DFT results

[PBEsol on r²SCAN geometries] interstitially incorporated Sn in amorphous Ta3N5, charge state q = +4, electron chemical potential at midgap, average over the cells' most stable sites (remark: not checked against measurements; a learned potential made the glass): heat of solution relative to bulk Sn = -1.39 eV, solution energy relative to a free tin atom = -4.96 eV